{"compound": "cubic K4MnCl6", "space_group": "Im-3m", "system": "V_Cl^0, 44-atom cell", "method": "r²SCAN+rVV10", "net spin magnetic moment per cell [μB]": 19, "max. atomic spin moment m_s [μB]": 4.565}
{"compound": "scheelite-type ScVO4", "space_group": "I41/a", "system": "Ni_V, 1 in 4", "method": "DFT-PBEsol", "net spin magnetic moment per cell [μB]": 3, "max. atomic spin moment m_s [μB]": 1.304}
{"compound": "U2O2Te", "space_group": "I4/mmm", "system": "neutral U vacancy, 25-atom cell", "method": "DFT-PBEsol", "net spin magnetic moment per cell [μB]": 23.95, "max. atomic spin moment m_s [μB]": 1.986}
{"compound": "tetragonal ordered KLiS0.5Se0.5", "space_group": "P4mm", "system": "As_S, 1 in 4", "method": "rMS-RPBEl", "net spin magnetic moment per cell [μB]": 1, "max. atomic spin moment m_s [μB]": 0.315}
{"compound": "Rb2NaP", "space_group": "P63/mmc", "system": "neutral P vacancy, 32-atom cell", "method": "DFT-PBEsol", "remark": "doubtful: the moment doesn't fit the electron count, so bands are partly filled on this k-mesh", "net spin magnetic moment per cell [μB]": 0.889, "max. atomic spin moment m_s [μB]": 0.020}
{"compound": "cubic ordered FeGa0.5Al0.5", "space_group": "Pm-3m", "system": "V_Al^0 (site 2 of 2), 32-atom cell", "method": "DFT-r2SCAN", "remark": "doubtful", "net spin magnetic moment per cell [μB]": 35.27}
{"compound": "triclinic Co2S25", "space_group": "P1", "system": "close pair", "method": "r²SCAN+rVV10", "net spin magnetic moment per cell [μB]": 2.001, "max. atomic spin moment m_s [μB]": 1.886}
{"compound": "monoclinic NiWO4", "space_group": "P2/c", "system": "P_O (next to 1 Ni and 2 W), 1 in 16", "method": "DFT-r2SCAN", "remark": "not the ground state", "net spin magnetic moment per cell [μB]": 7, "max. atomic spin moment m_s [μB]": 1.588}
{"compound": "stannite-type Cu2CdSnSe4", "system": "W_Sn, 1 in 4", "method": "DFT-PBEsol", "remark": "doubtful: the moment doesn't fit the electron count, so bands are partly filled on this k-mesh", "net spin magnetic moment per cell [μB]": 0.518, "max. atomic spin moment m_s [μB]": 0.320}
{"compound": "Cd3SnSe4", "space_group": "I-42m", "system": "Li substituting for Sn, 1 in 4", "method": "DFT-r2SCAN", "remark": "doubtful", "net spin magnetic moment per cell [μB]": 0.111, "max. atomic spin moment m_s [μB]": 0.069}
{"compound": "monoclinic Ba2ZnAs2", "space_group": "C2/c", "system": "Ga_Zn, 1 in 6", "method": "DFT (LDA)", "remark": "doubtful", "net spin magnetic moment per cell [μB]": 0.000, "max. atomic spin moment m_s [μB]": 0.000}
{"compound": "monazite-type LaAsO4", "system": "Si_As, 1 in 4", "method": "DFT-PBEsol", "net spin magnetic moment per cell [μB]": 1, "max. atomic spin moment m_s [μB]": 0.285}
{"compound": "monoclinic AgTl2CrCl6", "space_group": "C2/m", "system": "Cl_i^0, 30-atom cell", "method": "DFT-r2SCAN", "net spin magnetic moment per cell [μB]": 8, "max. atomic spin moment m_s [μB]": 2.742}
{"compound": "orthorhombic RbIO2F2", "space_group": "Pca21", "system": "V_F^0 (3-fold site), 24-atom cell", "method": "r²SCAN+D3(BJ)-ATM", "net spin magnetic moment per cell [μB]": 1, "max. atomic spin moment m_s [μB]": 0.162}
{"compound": "cubic Ca6GeO8", "space_group": "Fm-3m", "system": "Li_i^0, 30-atom cell", "method": "AM05", "remark": "doubtful: the run may have ended in a false, metastable or unconverged electronic or spin state", "net spin magnetic moment per cell [μB]": 0.000, "max. atomic spin moment m_s [μB]": 0.000}
{"compound": "trigonal ordered In0.125Ga0.875Te0.375Se0.625", "space_group": "P3m1", "system": "Sn_Ga (site 3 of 7), 1 in 21", "method": "r²SCAN+D3(BJ)", "remark": "doubtful", "net spin magnetic moment per cell [μB]": 0.308, "max. atomic spin moment m_s [μB]": 0.055}
{"compound": "trigonal NaSrLaF6", "space_group": "P3", "system": "H_i^0, 27-atom cell", "method": "DFT-PBEsol", "net spin magnetic moment per cell [μB]": 1}
{"compound": "stannite-type Cu2HgSnSe4", "system": "Rh_Cu, 1 in 8", "method": "DFT-PBEsol", "remark": "doubtful: the moment doesn't fit the electron count, so bands are partly filled on this k-mesh", "net spin magnetic moment per cell [μB]": 0.519, "max. atomic spin moment m_s [μB]": 0.208}
{"compound": "rhombohedral TiSi5C6", "space_group": "R3", "system": "In_Ti, 1 in 4", "method": "AM05", "net spin magnetic moment per cell [μB]": 0.998, "max. atomic spin moment m_s [μB]": 0.147}
{"compound": "rhombohedral GeI2", "space_group": "R-3m", "system": "Te_I (site 2 of 3), 4.17% Te", "method": "DFT-HSE06", "remark": "doubtful", "net spin magnetic moment per cell [μB]": 0.999}
{"compound": "hexagonal Mn3Al9Si", "space_group": "P63/mmc", "system": "manganese-site vanadium, 1 in 6", "method": "DFT-PBEsol", "remark": "doubtful: the moment doesn't fit the electron count, so bands are partly filled on this k-mesh", "net spin magnetic moment per cell [μB]": 2.287, "max. atomic spin moment m_s [μB]": 0.661}
{"compound": "cubic NH4At", "space_group": "P-43m", "system": "O_N, 1 in 8", "method": "SOGGA", "remark": "doubtful", "net spin magnetic moment per cell [μB]": 0.405, "max. atomic spin moment m_s [μB]": 0.025}
{"compound": "orthorhombic Cu3PS2Se2", "space_group": "Pmn21", "system": "Sb_Se (site 1 of 2), 1 in 8", "method": "PBEsol+D3(BJ)", "remark": "doubtful: the moment doesn't fit the electron count, so bands are partly filled on this k-mesh", "net spin magnetic moment per cell [μB]": 0.738, "max. atomic spin moment m_s [μB]": 0.234}
{"compound": "tetragonal TaRu2In", "space_group": "P4/mmm", "system": "Ge_In, 1 in 8", "method": "r²SCAN+D3(BJ)-ATM", "remark": "doubtful: the moment doesn't fit the electron count, so bands are partly filled on this k-mesh", "net spin magnetic moment per cell [μB]": 1.397, "max. atomic spin moment m_s [μB]": 0.113}
{"compound": "3R-MoS2", "system": "Si_Mo, 1 in 12", "method": "r²SCAN+D3(BJ)", "net spin magnetic moment per cell [μB]": 2, "max. atomic spin moment m_s [μB]": 0.283}
{"compound": "rhombohedral Y2Sc4InN7", "space_group": "R-3m", "system": "V_Y^0, 42-atom cell", "method": "DFT-r2SCAN", "remark": "doubtful: the moment doesn't fit the electron count, so bands are partly filled on this k-mesh", "net spin magnetic moment per cell [μB]": 1.875, "max. atomic spin moment m_s [μB]": 0.457}
{"compound": "tetragonal PbTiO3", "system": "Ag_Ti, 1 in 8", "method": "DFT-PBEsol", "remark": "doubtful: the moment doesn't fit the electron count, so bands are partly filled on this k-mesh", "net spin magnetic moment per cell [μB]": 0.852, "max. atomic spin moment m_s [μB]": 0.329}
{"compound": "orthorhombic ZnSeO3", "space_group": "Pnma", "system": "Bi_Zn, 1 in 8", "method": "BLYP", "net spin magnetic moment per cell [μB]": 1, "max. atomic spin moment m_s [μB]": 0.362}
{"compound": "monoclinic CoS2Cl2", "space_group": "C2/m", "system": "P_S (3-fold site), 1 in 12", "method": "DFT-PBEsol", "net spin magnetic moment per cell [μB]": 1, "max. atomic spin moment m_s [μB]": 0.274}
{"compound": "triclinic GaAl2N2P", "space_group": "P1", "system": "V_Al^0 (site 2 of 4), 24-atom cell", "method": "DFT (LDA)", "remark": "doubtful", "net spin magnetic moment per cell [μB]": 0.202, "max. atomic spin moment m_s [μB]": 0.070}
{"compound": "monoclinic K3TaNb2O9", "space_group": "Pm", "system": "V_Nb^0 (site 1 of 2), 30-atom cell", "method": "DFT-PBEsol", "remark": "doubtful: the moment doesn't fit the electron count, so bands are partly filled on this k-mesh", "net spin magnetic moment per cell [μB]": 4.875, "max. atomic spin moment m_s [μB]": 0.686}
{"compound": "rhombohedral K2PbCr2O8", "space_group": "R-3m", "system": "V_O^0 (site 1 of 2), 26-atom cell", "method": "BEEF-vdW", "net spin magnetic moment per cell [μB]": 2, "max. atomic spin moment m_s [μB]": 1.844}